Simulation summary

compound & space group & theory & result \\
\hline
Hf₃GeO₈ & Pmm2, #25 & HSE06@PBE & theoretical band gap 3.64 eV \\
2H-Si₀.₅Ge₀.₅ & - & vdW-DF-C09 & lowest optical phonon at the zone centre (negative if imaginary) 63.12 cm⁻¹ \\